Relaxed structures from a DFT study of interstitial H near the interface of amorphous Al2O3 on monolayer MoS2

They can include metastable forms and reference structures, such as a clean host or a free molecule. Learned potentials proposed many of the starting structures, and made any amorphous part.

A periodic cell (Al120H17Mo32O188S64, charge +1), relaxed in HSE06+D3(BJ):
421
Lattice="12.6898 10.9897 0 -12.6898 10.9897 0 0 0 19.6064" pbc="T T T"
S -4.396 4.479 1.534
S -1.21 4.478 1.533
S 5.128 4.479 1.543
S -5.982 7.226 1.549
S -2.816 7.24 1.533
S 0.376 7.231 1.522
S 3.553 7.22 1.54
S 6.714 7.225 1.549
S -7.555 9.97 1.548
S -4.392 9.978 1.545
S 5.134 9.972 1.546
S 8.299 9.971 1.545
S -9.138 12.726 1.545
S -5.974 12.727 1.543
S 3.548 12.73 1.549
S 6.712 12.725 1.542
S 9.885 12.72 1.545
S -4.389 15.472 1.544
S 5.122 15.469 1.548
S -2.808 18.224 1.546
S 0.376 18.216 1.54
S 3.55 18.207 1.549
S 0.353 1.746 1.6
S 1.951 4.476 1.563
S -10.715 9.965 1.566
S -1.244 9.983 1.555
S 1.975 9.972 1.558
S 11.451 9.972 1.558
S -2.804 12.728 1.553
S 0.348 12.746 1.613
S -1.207 15.473 1.551
S 1.947 15.469 1.578
Mo -2.805 3.574 3.074
Mo 0.366 3.582 3.109
Mo 3.545 3.564 3.089
Mo -4.392 6.307 3.074
Mo -1.217 6.319 3.052
Mo 1.959 6.316 3.075
Mo 5.129 6.304 3.087
Mo -9.131 9.045 3.089
Mo 3.556 9.045 3.083
Mo -5.97 9.06 3.087
Mo -2.81 9.066 3.089
Mo 0.353 9.057 3.068
Mo 6.718 9.059 3.088
Mo 9.88 9.063 3.095
Mo -10.724 11.814 3.084
Mo -7.558 11.807 3.082
Mo -4.395 11.809 3.083
Mo -1.228 11.804 3.102
Mo 1.962 11.816 3.086
Mo 5.129 11.807 3.083
Mo 8.295 11.804 3.078
Mo 11.465 11.8 3.095
Mo -5.976 14.555 3.085
Mo -2.801 14.567 3.087
Mo 0.364 14.575 3.127
Mo 3.543 14.554 3.098
Mo 6.713 14.555 3.084
Mo -4.39 17.3 3.083
Mo -1.214 17.309 3.077
Mo 1.96 17.307 3.091
Mo 5.128 17.294 3.093
Mo 0.357 20.045 3.081
S 0.372 1.735 4.629
S -4.387 4.48 4.619
S -1.229 4.512 4.599
S 1.962 4.497 4.629
S 5.13 4.475 4.627
S -5.967 7.225 4.623
S -2.803 7.225 4.602
S 0.365 7.229 4.603
S 3.543 7.219 4.624
S 6.715 7.225 4.625
S -10.736 9.963 4.588
S -7.554 9.977 4.625
S -4.391 9.981 4.63
S -1.218 9.969 4.625
S 1.947 9.958 4.576
S 5.131 9.975 4.624
S 8.296 9.98 4.63
S 11.472 9.972 4.63
S -9.138 12.718 4.614
S -5.977 12.724 4.624
S -2.814 12.734 4.62
S 0.369 12.722 4.641
S 3.551 12.716 4.618
S 6.714 12.723 4.622
S 9.88 12.733 4.606
S -4.39 15.471 4.626
S -1.23 15.504 4.625
S 1.965 15.487 4.645
S 5.133 15.463 4.632
S -2.8 18.218 4.618
S 0.369 18.221 4.622
S 3.547 18.211 4.634
H -1.386 6.136 6.632
H 2.014 10.577 6.582
H -10.691 10.695 6.606
H -4.534 7.185 6.843
H -4.253 17.905 6.771
H 8.822 12.528 6.953
H -3.519 12.976 7.084
O -1.238 3.396 7.251
H -9.456 13.325 7.315
H 3.233 13.298 7.324
O -1.269 14.475 7.345
O 2.275 2.665 7.354
O 2.265 13.59 7.364
O -10.439 10.946 7.503
O 2.318 10.865 7.453
O -1.425 6.161 7.594
O -1.995 8.946 7.624
O -1.007 17.566 7.7
O -4.096 17.865 7.721
O -2.1 20.147 7.715
O -0.365 0.652 7.837
O -4.296 6.988 7.757
O -0.3 11.554 7.85
O 9.319 12.513 7.77
O 4.738 13.016 7.795
O -7.946 13.056 7.77
O 0.858 8.806 7.89
O -3.153 12.606 7.889
O 0.768 19.887 7.881
Al -1.616 1.928 8.008
O -5.999 15.575 8.016
O 6.621 15.554 8.036
O 3.933 4.839 8.054
O 1.08 5.39 8.052
O 3.845 15.761 8.126
Al -0.667 15.87 8.119
O 1.09 16.316 8.079
Al 1.29 1.383 8.228
Al -2.56 7.462 8.221
Al -0.616 9.775 8.224
Al 1.376 12.255 8.223
Al -1.341 12.999 8.218
Al -2.409 18.546 8.216
Al -0.565 4.592 8.273
Al 0.788 18.126 8.311
O 2.724 18.57 8.346
Al -0.653 20.873 8.264
Al 2.298 4.121 8.404
O 2.887 7.58 8.397
O -8.147 9.909 8.424
Al -7.378 14.606 8.395
Al 5.245 14.584 8.425
Al 1.112 7.143 8.463
Al -10.185 9.394 8.486
Al 2.645 9.412 8.512
O 4.581 9.898 8.459
Al 2.201 15.013 8.48
Al -5.627 6.078 8.648
O -7.116 7.135 8.604
O 5.728 7.168 8.602
Al -5.476 17.068 8.629
Al -7.503 11.615 8.664
Al 5.186 11.616 8.737
Al 4.124 6.412 8.805
Al 3.93 17.387 8.784
O -5.833 12.061 9.097
O 0.53 2.908 9.173
O 6.847 12.079 9.175
O 0.498 13.689 9.184
Al -7.201 8.733 9.373
Al 5.58 8.747 9.403
Al -4.111 12.37 9.388
Al 8.588 12.42 9.431
O 2.387 12.054 9.667
O -10.449 12.157 9.703
O -1.998 1.952 9.756
O -1.11 4.716 9.934
O -2.561 7.13 9.905
O -1.1 15.808 9.852
O -2.553 18.213 9.916
O 0.235 7.253 9.983
O -0.648 9.852 10.002
O -1.779 12.887 9.973
O 0.247 18.307 10.007
O 2.73 3.866 10.091
O -3.314 10.99 10.145
O -0.619 20.954 10.055
O -5.83 9.35 10.236
O -10.535 9.703 10.245
O 9.336 11.003 10.194
O -7.376 14.417 10.189
O 5.25 14.356 10.213
O 2.613 14.706 10.165
O -5.106 6.19 10.335
O 6.919 9.356 10.288
O 2.186 9.625 10.254
O -5.036 17.177 10.336
O -7.854 11.612 10.443
O 3.801 6.181 10.541
O 4.875 11.513 10.54
O 3.695 17.119 10.537
Al 1.703 2.575 10.618
Al 1.601 13.32 10.649
O -4.639 13.542 10.622
Al -0.901 3.052 10.724
O 8.029 13.569 10.671
Al -0.92 14.271 10.7
Al -1.147 6.303 10.774
Al -1.431 11.244 10.81
Al 11.085 11.257 10.788
Al -6.461 12.914 10.841
Al -1.137 17.382 10.759
O -8.063 8.566 10.897
O 4.674 8.584 10.898
Al 0.586 8.819 10.918
Al -9.563 11.197 10.919
Al 6.229 12.912 10.884
Al 0.597 19.828 10.919
Al 3.14 11.123 10.987
Al 4.077 4.48 11.127
Al -4.461 10.081 11.066
Al 3.987 15.405 11.114
Al 8.242 10.087 11.164
Al -3.745 7.101 11.334
Al -3.711 18.14 11.347
O -0.215 1.27 11.351
O 0.208 11.854 11.389
Al 3.434 18.511 11.643
Al 3.456 7.573 11.65
Al -7.058 9.941 11.743
O 0.584 3.349 11.81
Al -5.857 5.606 11.811
O -3.513 8.805 11.808
Al 5.642 9.964 11.768
O 0.49 14.196 11.832
Al -5.798 16.595 11.802
O 9.205 8.826 11.887
O -5.637 11.159 11.965
O 7.067 11.168 12.033
O -2.129 14.526 12.033
O -2.109 3.444 12.068
O -2.453 6.165 12.102
O 1.771 7.896 12.108
O -10.113 12.707 12.092
Al -3.835 14.094 12.057
Al 8.846 14.108 12.101
O -2.413 17.214 12.109
O 1.783 18.912 12.123
O 2.622 12.631 12.15
O -0.093 16.668 12.23
O 5.367 4.981 12.312
O -0.118 5.715 12.269
O -0.618 8.415 12.319
O 5.316 15.943 12.294
O -0.606 19.405 12.316
O -8.758 10.423 12.376
O 3.915 10.325 12.451
O -2.033 10.811 12.483
O 10.616 10.823 12.507
O 2.919 4.396 12.625
O -6.79 13.273 12.601
O 5.878 13.266 12.639
O 2.88 15.34 12.637
O -4.98 4.314 12.695
O -4.95 15.29 12.681
Al 0.711 1.638 12.845
O -4.933 6.782 12.754
O 7.78 6.787 12.759
Al 0.768 12.505 12.918
Al -2.136 9.098 13
Al 1.032 4.473 13.108
Al -1.727 4.889 13.092
Al 0.473 7.17 13.142
Al 1.013 15.398 13.085
Al -1.729 15.925 13.097
Al 0.485 18.136 13.112
Al -2.08 20.113 13.09
O -6.48 9.011 13.163
O 6.228 9.024 13.195
O -3.847 12.765 13.178
O 8.813 12.788 13.228
O 4.03 7.147 13.324
O 4.023 18.103 13.316
O -11.318 11.055 13.639
Al -5.588 12.23 13.592
Al 7.085 12.237 13.639
Al -9.489 13.71 13.604
Al 3.212 13.684 13.621
Al -2.352 12.021 13.695
Al 10.324 12.052 13.699
Al -6.576 14.797 13.683
Al 6.086 14.797 13.697
Al -9.574 10.832 13.814
O 1.427 11.01 13.809
Al 3.16 10.825 13.897
Al 3.423 5.6 14.009
Al 3.4 16.562 14.006
O -0.685 1.567 14.069
O 1.479 2.881 14.115
Al -4.561 5.697 14.103
O 1.593 5.899 14.129
Al -7.77 8.391 14.147
O -0.678 12.528 14.073
O 1.482 13.831 14.128
Al -4.555 16.709 14.12
O 1.574 16.855 14.118
Al 4.929 8.412 14.174
O -0.486 4.356 14.31
O -3.038 4.759 14.304
O -0.492 15.33 14.295
O -3.029 15.79 14.312
O -3.205 8.642 14.44
O 4.357 3.871 14.472
O 9.467 8.635 14.492
O 4.341 14.866 14.482
O -8.985 12.28 14.621
O -0.579 18.127 14.633
O -0.575 7.153 14.669
Al -5.185 9.136 14.734
O 3.753 12.284 14.671
Al 7.501 9.146 14.766
O -5.72 10.893 14.764
O 6.954 10.902 14.815
O -5.79 13.591 14.798
O 6.871 13.603 14.832
O -6.108 16.224 14.806
O 6.567 16.233 14.803
O -0.979 20.731 14.813
O -9.037 9.501 14.86
O -0.962 9.753 14.927
O 3.676 9.498 14.95
Al -12.435 10.961 14.999
Al 0.275 10.944 15.116
O -2.9 11.417 15.2
O 9.803 11.42 15.208
Al -0.089 2.832 15.378
Al -0.09 13.818 15.375
O 6.046 8.24 15.499
O -6.653 8.25 15.473
Al 0.071 16.634 15.646
Al 0.059 5.643 15.674
O -4.198 6.552 15.697
Al -2.544 7.126 15.744
O -4.203 17.538 15.733
O 3.666 5.855 15.802
O 3.654 16.844 15.799
Al -2.552 18.123 15.76
Al -0.131 19.368 15.93
Al -2.768 4.341 16.033
Al -0.139 8.375 15.995
Al -2.638 9.796 16.006
Al 10.034 9.799 16.017
Al -2.761 15.34 16.033
O 1.163 20.623 16.064
O 0.523 1.274 16.2
O -1.871 2.815 16.229
Al 4.444 4.319 16.236
O 1.161 9.623 16.217
O -1.875 13.807 16.217
Al 4.442 15.32 16.244
O 0.517 12.287 16.255
O -1.672 5.669 16.389
Al -9.809 9.521 16.44
O -4.427 9.615 16.394
O 8.259 9.628 16.433
Al -8.6 12.414 16.365
Al 4.101 12.427 16.422
O -1.661 16.669 16.389
O 0.689 4.109 16.471
Al 2.895 9.525 16.524
O 0.691 15.107 16.459
Al -5.58 5.505 16.582
O 0.981 6.993 16.617
Al -5.605 11.002 16.605
Al 7.081 11.011 16.65
Al -5.649 13.73 16.561
Al 7.039 13.741 16.591
Al -5.576 16.481 16.592
O 0.985 18.004 16.579
Al -2.829 12.384 16.662
Al 9.87 12.379 16.676
O -1.755 19.354 16.733
O 3.373 2.998 16.791
O -4.338 4.13 16.779
O -1.788 8.342 16.761
O -6.946 12.288 16.831
O 3.376 14.005 16.82
O -4.333 15.104 16.772
O 5.753 12.302 16.898
O -6.762 15.058 17.038
Al 2.657 6.603 17.097
O -4.521 12.416 17.118
O 8.181 12.428 17.137
O 5.925 15.078 17.05
Al 2.649 17.608 17.081
Al -7.103 8.08 17.16
Al 5.591 8.064 17.186
O -9.671 11.173 17.152
O 3.02 11.193 17.21
O -9.042 8.149 17.264
O 3.653 8.129 17.317
O -2.112 10.989 17.466
O 10.588 10.977 17.467
Al 1.993 3.808 17.594
O -6.352 6.656 17.646
Al -11.316 11.764 17.627
Al 1.984 14.822 17.6
O 6.335 6.633 17.664
O -6.713 9.78 17.671
O 5.967 9.77 17.696
Al 1.373 11.789 17.682
H 11.365 10.825 18.032
H -1.339 10.87 18.043
O 2.647 5.27 18.181
O 2.625 16.293 18.185
H -7.228 10.223 18.348
H 5.481 10.19 18.409
O 1.544 2.339 18.524
O -12.33 10.78 18.599
O 1.539 13.368 18.552
O 0.341 10.862 18.697
H 0.574 10.023 19.085
H 0.659 21.109 19.219
H 1.007 2.341 19.332
H 1.006 13.38 19.363

A periodic cell (Al120H17Mo32O188S64, charge -1), relaxed in HSE06+D3(BJ):
421
Lattice="12.6898 10.9897 0 -12.6898 10.9897 0 0 0 19.6064" pbc="T T T"
S 2.023 10.005 1.534
S 5.291 10.019 1.505
S 0.454 1.756 1.636
S -4.278 4.499 1.571
S -1.098 4.503 1.579
S 2.059 4.503 1.631
S -5.868 7.235 1.582
S -2.694 7.248 1.588
S 0.502 7.23 1.602
S 3.654 7.198 1.612
S 6.784 7.222 1.62
S -10.62 9.974 1.587
S -7.45 9.977 1.577
S -4.288 9.981 1.587
S -1.149 9.984 1.601
S 8.408 9.985 1.57
S -9.04 12.735 1.581
S -5.878 12.733 1.584
S -2.714 12.737 1.591
S 9.998 12.74 1.575
S 0.429 12.759 1.628
S 3.646 12.751 1.551
S 6.834 12.753 1.553
S -7.471 15.492 1.617
S -4.303 15.486 1.59
S -1.123 15.484 1.579
S 2.04 15.479 1.592
S 5.232 15.482 1.567
S -2.729 18.231 1.586
S 0.466 18.223 1.562
S 3.652 18.213 1.569
S -1.145 20.969 1.59
Mo 3.673 9.116 2.954
Mo -2.692 3.589 3.112
Mo 3.642 3.553 3.144
Mo -4.282 6.319 3.116
Mo -1.105 6.327 3.119
Mo -9.032 9.048 3.109
Mo -5.869 9.066 3.122
Mo -2.71 9.074 3.138
Mo 0.46 9.075 3.109
Mo 6.817 9.091 3.106
Mo 9.978 9.075 3.127
Mo -10.625 11.814 3.116
Mo -7.462 11.807 3.118
Mo -4.298 11.811 3.123
Mo -1.134 11.815 3.134
Mo 2.056 11.832 3.085
Mo 5.242 11.83 3.074
Mo 8.403 11.823 3.1
Mo 11.566 11.806 3.126
Mo -5.876 14.553 3.133
Mo -2.709 14.577 3.124
Mo 0.459 14.585 3.144
Mo 3.644 14.568 3.105
Mo 6.822 14.569 3.107
Mo -4.3 17.307 3.134
Mo -1.122 17.319 3.105
Mo 2.056 17.314 3.107
Mo 5.231 17.302 3.114
Mo 0.454 20.049 3.104
Mo 0.462 3.582 3.151
Mo 2.082 6.312 3.192
Mo 5.2 6.3 3.202
S -10.638 9.958 4.609
S 2.113 9.951 4.562
S 5.192 9.976 4.601
S 3.653 12.721 4.611
S 6.812 12.731 4.637
S 9.984 12.742 4.636
S -1.127 15.515 4.648
S 5.231 15.468 4.648
S 0.468 18.225 4.644
S 0.468 1.729 4.665
S -4.283 4.487 4.653
S -1.123 4.519 4.652
S 2.049 4.461 4.689
S -5.872 7.229 4.654
S -2.696 7.235 4.657
S 0.462 7.26 4.67
S 6.822 7.268 4.676
S -7.461 9.974 4.655
S -4.295 9.986 4.673
S -1.109 9.985 4.665
S 8.391 10.001 4.653
S -9.044 12.703 4.657
S -5.88 12.717 4.666
S -2.715 12.742 4.653
S 0.476 12.728 4.657
S -7.454 15.43 4.689
S -4.291 15.476 4.673
S 2.066 15.492 4.657
S -2.701 18.231 4.654
S 3.645 18.214 4.652
S -1.117 20.966 4.66
S 3.642 7.028 4.943
H 3.625 5.922 5.783
H 2.047 10.628 6.563
H -10.7 10.672 6.609
H -4.364 6.969 6.777
H -4.376 18.019 6.788
H 8.87 12.617 6.952
H -3.648 12.87 7.032
O -1.294 3.464 7.301
H -9.483 13.284 7.343
H 3.206 13.287 7.33
O -1.302 14.479 7.332
O 2.248 2.615 7.385
O 2.241 13.59 7.375
O -10.453 10.91 7.512
O 2.258 10.863 7.478
O -1.036 6.49 7.729
O -4.179 6.863 7.718
O -2.131 9.075 7.675
O -1.034 17.547 7.7
O -4.17 17.893 7.722
O -2.128 20.123 7.7
O -0.383 0.638 7.824
O -0.356 11.599 7.845
O 9.346 12.537 7.777
O -7.963 13.036 7.797
O 4.719 13.012 7.794
O 0.734 8.845 7.883
O -3.239 12.597 7.855
O 0.744 19.868 7.88
Al -1.58 1.967 8.045
O 6.619 15.544 8.014
O -6.029 15.556 8.013
O 3.891 4.809 8.081
O 1.085 5.308 8.06
O 3.844 15.764 8.109
Al -0.682 15.854 8.121
O 1.073 16.311 8.068
Al -0.661 4.791 8.169
Al -2.448 7.479 8.192
Al -0.702 9.835 8.228
Al 1.326 12.269 8.234
Al -1.451 12.994 8.157
Al -2.45 18.523 8.196
Al -0.685 20.859 8.242
Al 1.283 1.332 8.264
Al 0.738 7.093 8.307
O 2.727 7.548 8.325
Al 0.761 18.112 8.301
O 2.72 18.555 8.33
Al 2.256 4.071 8.435
O -8.144 9.898 8.424
O 4.567 9.89 8.426
Al -7.414 14.6 8.406
Al 5.241 14.58 8.409
Al 2.481 9.338 8.474
Al -10.201 9.367 8.483
Al 2.198 15.022 8.472
Al -5.582 6.064 8.607
O -7.089 7.129 8.581
O 5.626 7.137 8.595
Al -5.557 17.069 8.614
Al -7.516 11.599 8.688
Al 5.17 11.588 8.703
Al 3.974 6.422 8.784
Al 3.948 17.389 8.765
O -5.85 12.062 9.125
O 0.51 2.763 9.242
O 6.834 12.063 9.153
O 0.489 13.728 9.215
Al -7.188 8.722 9.36
Al 5.52 8.73 9.373
Al -4.125 12.381 9.4
Al 8.576 12.398 9.408
O -10.394 12.096 9.709
O 2.336 12.064 9.677
O -1.983 1.915 9.788
O -1.105 4.706 9.89
O -2.579 7.139 9.892
O -1.848 12.901 9.913
O -1.115 15.789 9.851
O -2.579 18.184 9.898
O 0.22 7.258 10.016
O -0.673 9.881 10.015
O 0.226 18.287 10.002
O -0.643 20.931 10.036
O 2.706 3.8 10.116
O -5.829 9.35 10.23
O 2.144 9.621 10.24
O -10.545 9.656 10.247
O -3.332 11.001 10.158
O 9.322 10.981 10.169
O -7.396 14.399 10.2
O 5.256 14.366 10.2
O 2.631 14.726 10.153
O -5.107 6.181 10.308
O 6.874 9.333 10.261
O -5.082 17.175 10.317
O 3.73 6.169 10.537
O 4.852 11.513 10.511
O -7.839 11.552 10.485
O 3.703 17.131 10.522
Al 1.695 2.489 10.639
O -4.652 13.552 10.629
O 8.025 13.554 10.644
Al -0.865 3.059 10.671
Al -1.163 6.291 10.734
Al 1.616 13.359 10.652
Al -0.897 14.223 10.663
Al -1.16 17.358 10.744
Al -1.485 11.26 10.802
Al 11.089 11.255 10.779
Al -6.465 12.912 10.847
O -8.062 8.566 10.879
O 4.631 8.575 10.884
Al 0.556 8.803 10.903
Al -9.561 11.138 10.935
Al 3.119 11.104 10.945
Al 6.217 12.901 10.854
Al 0.571 19.812 10.906
Al 4.041 4.47 11.118
Al -4.468 10.075 11.069
Al 8.209 10.069 11.118
Al 3.998 15.42 11.103
Al -3.743 7.097 11.302
Al -3.74 18.117 11.32
O -0.167 1.19 11.372
O 0.108 11.94 11.383
Al 3.411 7.566 11.636
Al 3.419 18.526 11.625
Al -7.063 9.951 11.723
Al 5.616 9.953 11.736
O 0.577 3.309 11.823
Al -5.851 5.597 11.782
O -3.523 8.798 11.802
O 9.174 8.81 11.849
O 0.505 14.234 11.829
Al -5.83 16.589 11.788
O -2.097 3.427 12.038
O -5.63 11.159 11.972
O 7.049 11.158 11.999
O -2.117 14.497 12.017
O -2.465 6.143 12.078
O 1.746 7.91 12.13
O 2.601 12.641 12.141
O -10.108 12.666 12.12
Al -3.833 14.1 12.056
Al 8.855 14.096 12.064
O -2.443 17.191 12.093
O 1.761 18.901 12.118
O -0.118 16.676 12.236
O 5.339 4.974 12.303
O -0.132 5.696 12.263
O -0.641 8.422 12.33
O 5.32 15.947 12.284
O -0.63 19.404 12.313
O 3.894 10.331 12.423
O -8.779 10.366 12.398
O -2.066 10.817 12.486
O 10.595 10.811 12.494
O 2.898 4.385 12.633
O -6.801 13.265 12.606
O 5.873 13.262 12.613
O 2.878 15.356 12.628
O -4.936 6.775 12.727
O 7.759 6.779 12.741
O -4.966 15.29 12.667
O 7.715 15.291 12.663
Al 0.702 1.613 12.865
Al 0.742 12.532 12.905
Al -2.158 9.103 12.99
Al -2.125 20.099 13.043
Al 1.017 4.457 13.102
Al -1.727 4.87 13.064
Al 0.441 7.165 13.13
O -6.48 9.018 13.148
Al 1.008 15.414 13.086
Al -1.732 15.905 13.076
Al 0.463 18.14 13.113
O 6.209 9.021 13.168
O -3.856 12.779 13.185
O 8.809 12.779 13.199
O 4.007 7.143 13.312
O 4.013 18.117 13.301
Al -5.592 12.23 13.591
Al 7.08 12.231 13.607
Al -9.499 13.702 13.611
Al 3.2 13.69 13.607
O -11.324 11.039 13.675
Al -2.363 12.028 13.698
Al 10.316 12.044 13.687
Al -6.594 14.792 13.679
Al 6.088 14.793 13.673
Al -9.583 10.831 13.827
O 1.403 11.023 13.773
Al 3.137 10.831 13.867
Al 3.401 5.599 14.001
Al 3.396 16.574 13.991
O -0.696 1.552 14.081
O 1.472 2.865 14.128
Al -4.553 5.689 14.072
O 1.567 5.888 14.132
Al -7.778 8.409 14.128
Al 4.911 8.413 14.149
O -0.692 12.54 14.074
O 1.475 13.843 14.126
Al -4.561 16.693 14.093
O 1.566 16.864 14.115
O -0.497 4.339 14.305
O -3.038 4.741 14.282
O -0.499 15.332 14.295
O -3.037 15.764 14.291
O -3.227 8.657 14.429
O 4.346 3.866 14.473
O 9.459 8.634 14.46
O 4.341 14.865 14.464
O -8.982 12.275 14.629
O 3.737 12.285 14.649
O -0.596 18.129 14.638
O -0.608 7.145 14.667
Al -5.189 9.138 14.723
Al 7.488 9.142 14.739
O -5.731 10.895 14.764
O 6.946 10.898 14.786
O -5.8 13.591 14.797
O 6.872 13.596 14.805
O -6.115 16.222 14.788
O 6.576 16.227 14.777
O -0.991 20.735 14.85
O -9.038 9.505 14.877
O 3.672 9.511 14.925
O -0.98 9.759 14.931
Al -12.442 10.954 15.027
Al 0.273 10.936 15.099
O -2.914 11.421 15.201
O 9.784 11.42 15.195
Al -0.096 2.824 15.38
Al -0.097 13.815 15.373
O 6.032 8.244 15.475
O -6.66 8.251 15.456
Al 0.058 16.628 15.645
Al 0.055 5.634 15.661
O -4.187 6.542 15.667
Al -2.53 7.112 15.721
O -4.203 17.529 15.7
Al -2.552 18.113 15.736
O 3.655 5.857 15.789
O 3.65 16.845 15.782
Al -0.145 19.366 15.944
Al -2.772 4.331 16.013
Al -0.148 8.375 15.991
Al -2.648 9.792 15.999
Al 10.032 9.793 15.994
Al -2.771 15.33 16.018
O 1.17 9.605 16.15
O 1.159 20.609 16.079
O 0.516 1.272 16.219
O -1.879 2.806 16.226
Al 4.426 4.322 16.237
O 0.515 12.28 16.243
O -1.883 13.801 16.22
Al 4.434 15.317 16.225
O -1.675 5.653 16.382
O -4.439 9.614 16.391
O 8.251 9.623 16.402
Al -8.605 12.411 16.372
Al 4.091 12.422 16.398
O -1.673 16.658 16.378
O 0.681 4.103 16.471
Al -9.814 9.521 16.454
Al 2.89 9.528 16.501
O 0.683 15.103 16.46
Al -5.577 5.498 16.552
O 0.967 6.987 16.606
Al -5.612 11 16.604
Al 7.071 11.005 16.624
Al -5.659 13.728 16.558
Al 7.031 13.735 16.565
Al -5.583 16.479 16.569
O 0.972 17.994 16.581
O -1.801 8.333 16.749
Al -2.834 12.376 16.668
Al 9.858 12.373 16.665
O -1.779 19.339 16.73
O 3.364 2.995 16.791
O -4.344 4.12 16.756
O -6.95 12.288 16.836
O 3.369 14.002 16.799
O -4.343 15.104 16.759
O 5.745 12.301 16.863
O -6.772 15.059 17.024
O 5.921 15.074 17.022
Al 2.645 6.607 17.085
Al -7.107 8.073 17.143
O -4.528 12.416 17.118
O 8.168 12.421 17.12
Al 2.643 17.605 17.069
Al 5.58 8.064 17.163
O -9.678 11.175 17.161
O 3.01 11.194 17.186
O -9.046 8.14 17.262
O 3.646 8.129 17.29
O -2.123 10.976 17.465
O 10.581 10.971 17.451
Al 1.984 3.807 17.596
O -6.349 6.649 17.616
O 6.331 6.635 17.634
Al -11.319 11.769 17.647
Al 1.984 14.817 17.593
O -6.726 9.771 17.662
O 5.957 9.766 17.672
Al 1.371 11.796 17.675
H -1.349 10.837 18.038
H 11.344 10.817 18.033
O 2.651 5.269 18.16
O 2.632 16.287 18.167
H -7.203 10.191 18.38
O 1.547 2.345 18.536
H 5.568 10.144 18.466
O 1.549 13.367 18.549
O -12.325 10.762 18.597
O 0.334 10.806 18.609
H 0.628 10.269 19.343
H 0.658 21.181 19.304
H 1.056 2.344 19.375
H 1.04 13.373 19.378
